compound  case  theory  remark  result
interstitial H near the interface of amorphous Al2O3 on SnO(001)  4.9 Å into the amorphous Al2O3 from interface 2, bonded to 1 O at charge +1, bonded to 2 Al at charge -1, Fermi level at the VBM of SnO, against H2 molecules  HSE06+D3(BJ)  one site in one model; its depth differs with its charge; not checked against measurements  E_form(q = -1) 1.21 eV
an O vacancy near the interface of SiO2 on GaN(1-100)  3.9 Å into the amorphous SiO2 from interface 1, at a site bonded to 2 Si, Fermi level at the VBM of GaN, against O2 molecules  r2SCAN  one site in one model; not checked against measurements  E_form(q = +2) 4.43 eV; E_form(q = +1) 5.24 eV; E_form(q = 0) 5.15 eV
substitutional N on an O site near the amorphous Al2O3/amorphous InGa3Zn2O8 interface  2.5 Å into the amorphous InGa3Zn2O8 from interface 1, at a site bonded to 2 Ga + 2 Zn, Fermi level at the VBM of amorphous InGa3Zn2O8, against N2 molecules and O2 molecules  HISS  one site in one model; includes a wider rearrangement of the stack; not checked against measurements  E_form(q = +1) 2.32 eV
interstitial C atom close to the interface between Al2O3 and 4H-SiC(0001)  4.4 Å into the amorphous Al2O3 from interface 2, the C face, (000-1), of 4H-SiC against Al2O3, bonded to 1 Al + 2 O at charge +2, bonded to 3 Al + 1 O at charge -2, Fermi level at the VBM of 4H-SiC, against graphite  HISS  one site in one model; includes a wider rearrangement of the stack; the defect moves or rebonds away from this site; not checked against measurements  E_form(q = -2) 9.24 eV
Al(CH3)2 adsorbed on Al-terminated γ-TiAl(110) precovered with 3.7 CH3CH(CH3)O per nm²  lateral cell area: 1.37 nm²  r2SCAN+rVV10//rev-vdW-DF2  the same calculation in rev-vdW-DF2 missed its lab check on clean surfaces; the layer rearranges into a higher form than its reference, and a lower one may exist; the search may have missed a lower arrangement of the layer; the slab's lower magnetic state isn't used  energy of formation from Al(s), CH4(g) and H2(g) 0.11 eV
OH adsorbed on the Si-terminated NiSi2(111) surface pre-covered by 10.4 O nm⁻²  lateral cell area: 1.15 nm²  RPBE//rev-vdW-DF2  the same calculation in rev-vdW-DF2 missed its lab check on clean surfaces; the surface itself rearranges; the layer rearranges into a lower form than its reference; may include a further rebuilding of the surface  reaction energy of formation from gaseous H2O and gaseous H2 -0.88 eV; change in E_ads with respect to the pristine surface (positive = less strongly bound) -0.02 eV
C2H5 adsorbed on Al/Cu-terminated θ-CuAl2(101)  -  r2SCAN+rVV10//rev-vdW-DF2  the same calculation in rev-vdW-DF2 missed its lab check  reaction energy of formation from gaseous CH4 and gaseous H2 0.95 eV
N vacancy in the interfacial region of pseudomorphic Al0.5Ga0.5N on GaN(0001)  0.9 Å into the GaN from interface 2, the N face, (000-1), of GaN against Al0.5Ga0.5N, at a site bonded to 1 Al + 3 Ga, Fermi level at the VBM of GaN, against N2 molecules  HISS  one site in one model; not checked against measurements  E_form(q = +3) -0.46 eV; E_form(q = +2) 0.58 eV; E_form(q = +1) 1.45 eV; E_form(q = 0) 5.13 eV; E_form(q = -1) 8.99 eV
interstitial F near the interface of amorphous HfO2 on amorphous InGaZn4O7  4.6 Å into the amorphous HfO2 from interface 1, bonded to 2 Hf at charge +1, bonded to 3 Hf at charge -1, Fermi level at the VBM of amorphous InGaZn4O7, against F2 molecules  r2SCAN  one site in one model; includes a wider rearrangement of the stack; its depth differs with its charge; not checked against measurements  E_form(q = +1) -2.31 eV
hydrogen interstitial near the interface between orthorhombic HfO2(100) and amorphous SiO2  4.0 Å into the orthorhombic HfO2 from interface 2, bonded to 1 O at charge +1, bonded to 3 Hf at charge -1, Fermi level at the VBM of orthorhombic HfO2, against H2 molecules  HISS  one site in one model; the H stays a proton, with its electrons on the stack's own atoms; not checked against measurements  E_form(q = 0) 2.60 eV
interstitial oxygen in amorphous InGaZnO4  at a site where it rests at charge 0 as a peroxide ion, with O bonded to Ga at 2.00 Å, Zn at 2.28 Å, and O bonded to Ga at 1.93 Å, Zn at 2.14 Å, In at 2.43 Å, Fermi level at the conduction band minimum, against ½O2  DD-PBE0  a learned potential made the glass; not checked against measurements, and a related check on crystals missed; one site in one model  E_form, charge state -2 -2.05 eV
CH2N adsorbed on silicon-terminated Mo3Si(110) after deposition of 17.7 at./nm² of silicon  lateral cell area: 1.35 nm²  optB88-vdW//rev-vdW-DF2  the same calculation in rev-vdW-DF2 missed its lab check on clean surfaces; the surface itself rearranges; the layer rearranges into a higher form than its reference, and a lower one may exist; the search may have missed a lower arrangement of the layer  E_form (ref. CH4(g), NH3(g), H2(g)) 0.78 eV; change in E_ads with respect to the pristine surface (positive = less strongly bound) -0.14 eV
OH adsorbed on Rh(111) precovered with 11.9 F per nm²  1.01 nm² cell  RPBE//rev-vdW-DF2  the same calculation in rev-vdW-DF2 missed its lab check on clean surfaces  reaction energy of formation from gaseous H2O and gaseous H2 0.92 eV; change in E_ads with respect to the pristine surface (positive = less strongly bound) 0.39 eV
oxygen interstitial near the heterointerface of an amorphous Al2O3 film on amorphous InGaZn4O7  4.4 Å into the amorphous Al2O3 from interface 1, bonded to 3 Al at charge +2, bonded to 4 Al at charge -2, Fermi level at the VBM of amorphous InGaZn4O7, against O2 molecules  HISS  one site in one model; includes a wider rearrangement of the stack; the defect moves or rebonds away from this site; not converged with the cell's size; its depth differs with its charge; not checked against measurements  E_form(q = +2) -1.30 eV
incoming O atom adsorbed on Ir(211) with 7.3 CO per nm² already on the surface  lateral cell area: 1.09 nm²  RPBE//rev-vdW-DF2  the same calculation in rev-vdW-DF2 missed its lab check on clean surfaces; the layer rearranges into a higher form than its reference, and a lower one may exist; the layer has a lower arrangement that the search missed  reaction energy of formation from gaseous H2O and gaseous H2 0.67 eV; change in E_ads with respect to the pristine surface (positive = less strongly bound) 0.60 eV
cyclo[C(CH2)CCCHCH] on D0₂₃ ZrAl3(110) with Al termination  -  optB88-vdW//rev-vdW-DF2  the same calculation in rev-vdW-DF2 missed its lab check  reaction energy of formation from gaseous CH4 and gaseous H2 6.47 eV
adsorbed SiCH3 on Sc–Si-terminated ScSi(010) (lattice constants ordered c < a < b)  -  optB88-vdW//rev-vdW-DF2  the same calculation in rev-vdW-DF2 missed its lab check  E_form (ref. CH4(g), SiH4(g), H2(g)) -0.12 eV
Ge vacancy near the GeO2/Ge(001) interface  in Ge, 8.4 Å from interface 2, site coordinated by 4 Ge, E_F at the Ge VBM, chemical potential referenced to Ge  HSE06  one site in one model; not checked against measurements  E_form(q = 0) 3.15 eV; E_form(q = -4) 4.89 eV
In vacancy near the interface of Al2O3 on an In-terminated InP(001) surface  1.2 Å into the InP from interface 1, the upper cation-terminated (001) face of InP against Al2O3, at a site bonded to 2 O + 2 P, Fermi level at the VBM of InP, against tetragonal In  HISS  one site in one model; the defect moves or rebonds away from this site; a hybrid's energy for a metal is a doubtful reference; not checked against measurements  E_form(q = 0) 2.73 eV
CH2 adsorbed on Si-terminated PtSi(011) (axes b < a < c) precovered with 15.8 Si per nm²  1.58 nm² cell  r2SCAN+rVV10//rev-vdW-DF2  the same calculation in rev-vdW-DF2 missed its lab check on clean surfaces; the search may have missed a lower arrangement of the layer  reaction energy of formation from gaseous CH4 and gaseous H2 0.28 eV
F interstitial in amorphous In-Ga-Zn-O (In:Ga:Zn = 3:1:1)  site where it relaxes to a fluoride ion in the -1 charge state, d(F–In) = 2.24, 2.35, 2.47 Å, E_F = E_C, μ_F = ½E(F2)  r2SCAN  a learned potential made the glass; not checked against measurements; one site in one model  E_form, charge state -1 -3.10 eV
atomic nitrogen adsorbed on the Ru(0001) surface at a cyclopentadienyl precoverage of 1.9 nm⁻²  lateral cell area: 1.59 nm²  optB88-vdW//rev-vdW-DF2  the same calculation in rev-vdW-DF2 missed its lab check on clean surfaces  reaction energy of formation from gaseous NH3 and gaseous H2 -0.35 eV
hydrogen interstitial near the heterointerface of an amorphous HfO2 film on amorphous Al2O3  depth of 2.7 Å in amorphous HfO2 from interface 1, 1 O neighbor(s) in charge state +1, 2 Hf neighbor(s) in charge state -1, E_F = E_VBM of a-HfO2, referenced to molecular H2  HSE06  one site in one model; the H stays a proton, with its electrons on the stack's own atoms; not checked against measurements  E_form(q = 0) 1.84 eV
SiCl on Si-precovered (14.4 Si/nm²) Ru/Si-terminated CsCl-type RuSi(110)  lateral cell area: 0.97 nm²  r2SCAN+rVV10//rev-vdW-DF2  the same calculation in rev-vdW-DF2 missed its lab check on clean surfaces; the surface itself rearranges; an adsorbed state may be short-lived  E_form (ref. SiH4(g), HCl(g), H2(g)) -1.15 eV; change in E_ads with respect to the pristine surface (positive = less strongly bound) 0.43 eV